{"compound": "EuNiAl4", "space_group": "Cmcm, #63", "method": "DFT (r2SCAN)", "modulus of rigidity (G) [GPa]": 65.3, "Young's modulus [GPa]": 155}
{"compound": "Zr2BeB3", "space_group": "Pmma, #51", "system": "no spin", "method": "DFT (r2SCAN)", "modulus of rigidity (G) [GPa]": 189, "Young's modulus [GPa]": 434}
{"compound": "LiSnS2", "space_group": "R-3m, #166", "method": "DFT-PBE", "modulus of rigidity (G) [GPa]": 28, "Young's modulus [GPa]": 71}
{"compound": "RbCoGe2O6", "space_group": "Cmcm, #63", "method": "r2SCAN+rVV10", "modulus of rigidity (G) [GPa]": 39, "Young's modulus [GPa]": 101}
{"compound": "scheelite-type NaReO4", "method": "DFT (r2SCAN)", "modulus of rigidity (G) [GPa]": 16, "Young's modulus [GPa]": 41}
{"compound": "RbCuSb2Se3S", "space_group": "Cmcm, #63", "method": "r2SCAN+rVV10", "modulus of rigidity (G) [GPa]": 20.1, "Young's modulus [GPa]": 52.4}
{"compound": "Rb3Mg4Sb5O18", "space_group": "C2, #5", "system": "no spin", "method": "r2SCAN+rVV10", "modulus of rigidity (G) [GPa]": 27.1, "Young's modulus [GPa]": 70.1}
{"compound": "Cs2NbSbO6", "space_group": "C2/m, #12", "method": "DFT (r2SCAN)", "modulus of rigidity (G) [GPa]": 25, "Young's modulus [GPa]": 66}